DFT results

We ran optB86b-vdW on a substitutional C impurity at the N site (site 4 of 6) in monoclinic Al₃B₅N₈ (space group Cm, #8) (on 1 of 16 sublattice sites) and found that its computed widest gap in the density of states around EF is 1.884 eV and its computed E_gap (HOMO-LUMO) is 0.000 eV. When a substitutional I impurity at the Se site in wurtzite CdSe (x_I = 25%) is calculated with HSE (remark: doubtful), the total magnetic moment per cell is 0.125 μB and the maximum local spin moment is 0.041 μB. When TiMo2ReS8 (space group Pmm2) is calculated with PET-OMAD-S (machine-learned potential) (remark: doubtful: it includes the strain energy of another functional's geometry), the heat of formation is -0.88 eV/atom. When a neutral Ga monovacancy (site 1 of 4) in trigonal InGa₂As₃ (space group P3m1, #156) (36-site supercell, all Δμ = 0 relative to the elemental phases) is calculated with GGA-PBEsol (remark: doubtful: it includes the strain energy of another functional's geometry), the defect formation enthalpy ΔHf is 3.33 eV. We ran r²SCAN+rVV10 on a substitutional In impurity at the Li site in cubic LiMg₂Ga (space group Fm3̄m, #225) (on 1 of 8 sublattice sites) (remark: doubtful: the k-mesh, or the interpolation on it, may be too coarse) and found that its DOS near EF (about ±0.4 eV) is 0.213 states/eV per atom. We ran GGA-PBE on a neutral Sn-on-Si antisite (site 4 of 5) in SnSi5Ge6 (space group Cm) (36-atom cell, from the pure elements) and found that its defect formation enthalpy ΔHf is 0.17 eV. When a (0001)-oriented surface of hexagonal CuZn₃ (space group P6₃/mmc, #194) (8.6 Å thick film) is calculated with GGA-PBEsol, the DOS near EF (about ±0.2 eV) is 0.266 states/eV per atom. We ran PET-OMat-S (machine-learned potential) on orthorhombic PdAuSn₈ (space group C222, #21) and found that its bulk modulus K is 50 GPa. We ran PW91 on Pb substituting for In (site 1 of 2) in InGa2N3 (space group Cm) (1 in 4) (remark: doubtful: it includes the strain energy of another functional's geometry) and found that its substitution energy is 2.21 eV. When a neutral N interstitial in monoclinic Ge₂SiN₄ (space group Cc, #9) (28-atom supercell) is calculated with HSE06@PBE (remark: doubtful), the computed widest gap in the density of states around EF is 1.530 eV. When cubic Ca₃CO (space group Pm3̄m, #221) is calculated with GGA-PBEsol, the Hill-averaged shear modulus GH is 56.34 GPa, the E_VRH is 134.1 GPa, the elastic stiffness coefficient c11 is 183.4 GPa, the elastic stiffness coefficient c12 is 16.39 GPa, the elastic stiffness coefficient c44 is 43.09 GPa and the Poisson's ratio (Voigt–Reuss–Hill average) is 0.190. We ran r²SCAN on the neutral H interstitial in trigonal Ge₂Sc₂Te₅ (space group P3̄m1, #164) (36-site supercell, all Δμ = 0 relative to the elemental phases) (remark: doubtful: it includes the strain energy of another functional's geometry) and found that its defect formation enthalpy ΔHf is 2.20 eV.